Computed values

Task: estimate the HSE06 result for YAl2BN4 in P3m1.
Answer: calculated band gap 2.98 eV

Task: estimate the PBE+D3 result for SiGe₃N₄O₂ in P1 (uniaxial [010] strain of +1.6%).
Answer: calculated band gap 3.01 eV